Simulation summary

Crystal & Theory & Remark & Result \\
\hline
TiSi(001) (Pnma)/CaMg$_2$Bi$_2$(0001) (P$\bar{3}$m1) contact & r2SCAN+rVV10 with HSE06 band edges & this method failed a lab check: a barrier's change between two metals on one substrate & E$_c$ − E$_F$ at the interface 0.554 eV \\
HfSe$_3$/SiH bilayer & r2SCAN+rVV10 & - & interlayer binding energy 9.70 meV/Å^2; interlayer distance 2.78 Å; interfacial dipole step ΔV -0.0422 eV \\
Nb$_3$B$_2$(100) (P4/mbm)/Ti$_5$Si$_3$(10$\bar{1}$1) (P6$_3$/mcm) & r2SCAN+rVV10 & - & separation work 4.38 J m-2; d$_{min}$ (film–substrate) 2.09 Å; work function of the film minus that of the substrate 0.354 eV \\
Rh(110) (Fm$\bar{3}$m)/Mg$_2$V$_2$O$_7$(001) (P$\bar{1}$) contact & r2SCAN+rVV10 with HSE06 band edges & this method failed a lab check: a barrier's change between two metals on one substrate & E$_c$ − E$_F$ at the interface 0.456 eV; E$_F$ − E$_v$ at the interface 3.77 eV \\
Zr(0001) (P6$_3$/mmc)/WC(11$\bar{2}$0) (P$\bar{6}$m2) & r2SCAN+rVV10 & - & separation work 4.96 J m-2; d$_{min}$ (film–substrate) 2.12 Å; work function of the film minus that of the substrate -0.469 eV \\
V$_2$AlC(0001) (P6$_3$/mmc)/DyCl$_3$(021) (Cmcm) & r2SCAN+rVV10 & this method failed a lab check: work of separation & separation work 1.08 J m-2 \\
HfRu(110) (Pm$\bar{3}$m)/TaSb$_2$(001) (C2/m) & r2SCAN+rVV10 & - & separation work 3.58 J m-2; d$_{min}$ (film–substrate) 2.54 Å; work function of the film minus that of the substrate 0.806 eV \\
Ca on Ga2AsP(001) & r2SCAN with HSE06 band edges & this method failed a lab check: a barrier's change between two contacts on one III–V crystal; this method failed a lab check: a barrier's change between two nitrides or other such compounds on Si or Ge & E$_c$ − E$_F$ at the interface 0.661 eV; E$_F$ − E$_v$ at the interface 1.15 eV \\